Calculated properties

[r²SCAN] Al_In with added F near the a-HfO₂/a-In₂O₃ interface, at a depth of 3.0 Å in amorphous In₂O₃ from interface 1 (remark: one site in one model; includes a wider rearrangement of the stack; not checked against measurements): binding energy of F relative to interstitial F at 5.8 Å into the amorphous In₂O₃, positive for bound, E_F at the a-In₂O₃ midgap = 0.63 eV, fluorine binding energy with respect to interstitial F 5.8 Å into amorphous In₂O₃ (positive = bound), Fermi level at the conduction-band minimum of amorphous In₂O₃ = 0.97 eV